Simulation summary

According to PBEsol+SOC, Ti6SnTe2 (P-62m) has a density of states within about 0.2 eV of the Fermi level of 1.315 states/eV per atom, a largest spin moment on one atom of 0.186 μB and a largest orbital moment on one atom, in size of 0.010 μB.